At the r2SCAN+rVV10 level, tetragonal CuAlSiSe$_{4}$ (space group #82) shows a ΔH$_{f}$ of -0.64 eV atom⁻¹.
At the r²SCAN level, cubic Zr$_{4}$Rh$_{2}$N (space group #227) shows a mass per unit volume of 8.16 g/cm3, a decomposition energy (negative if stable) of -4 meV/atom, an atomization energy per atom of 6.60 eV atom⁻¹ and a DOS(E$_{F}$) of 0.88 per eV per atom.
According to HSE, t-AlF$_{3}$ has a computed minimum direct band gap of 10.03 eV. As measured, AlF3 (R-3c) has a band gap of 11.0 eV (approximate value).
According to r2SCAN's bands fitted to HSE06's (with spin-orbit coupling), triclinic KSb$_{2}$Se$_{4}$ (space group #2) has a HSE06 band gap of the underlying bands, including spin–orbit coupling of 1.59 eV.
According to r²SCAN, tetragonal Ti$_{2}$CrB$_{2}$ (space group #127) has a K$_{0}$ of 209 GPa.
At the HSE level, orthorhombic Tl$_{2}$SnO$_{3}$ (space group #62) shows a computed minimum direct band gap of 1.96 eV.
At the Boltzmann equation in r2SCAN, with In's mass set to 27 level, CuInSeS (space group I212121) (temperature: 300, mass of: In, mass: 27.0) shows a r2SCAN Boltzmann-transport lattice thermal conductivity κ$_{lat}$ at 300 K, averaged over x, y and z, with the mass of one element artificially changed of 4.42 W/(m K), a largest eigenvalue of κ$_{lat}$ (r2SCAN, phonon BTE, T = 300 K, one element's mass altered) of 4.58 W/(m K), a lattice thermal conductivity along the least conductive direction at 300 K (BTE, r2SCAN, one element's atomic mass modified) of 4.34 W/(m K), a ratio of κ$_{ph}$ along the most conductive direction to that along the least conductive at 300 K with one element assigned a different mass (Boltzmann transport, r²SCAN meta-GGA) of 1.06, an orientationally averaged lattice thermal conductivity κ$_{l}$ at 300 K with monoisotopic elements and mass substitution on one species (Peierls–Boltzmann equation, r2SCAN) of 4.45 W/(m K) and a r²SCAN BTE mode-averaged phonon linewidth normalized by frequency at 300 K with mass substitution on one element of 2.80 %.
At the r2SCAN+rVV10 level, the monoclinic In$_{3}$SbTe$_{3}$ (310) surface (space group #8) shows a surface formation energy of 0.48 J/m^2.
According to r²SCAN, the Heusler Ru$_{2}$FeSn (311) surface has a surface formation energy of 2.35 J/m^2.
At the r2SCAN+rVV10 level, the tetragonal K$_{3}$In$_{4}$Bi$_{4}$ (001) surface (space group #139) shows a surface formation energy of 0.20 J/m^2.
At the the Bethe-Salpeter equation (on r2SCAN's bands) level, cubic Ba$_{2}$InSbO$_{6}$ (space group #225) shows an E$_{b}$^BSE (lowest singlet exciton) of 0.160 eV, a ΔE$_{ST}$ of 9.7 meV and an energy difference ΔE between the first non-dark singlet state and the lowest singlet state of 160 meV.
At the r²SCAN level, orthorhombic SmZnSb$_{2}$ (space group #20) (remark: 4f levels left out) shows a computed band-gap energy of 0.00 eV.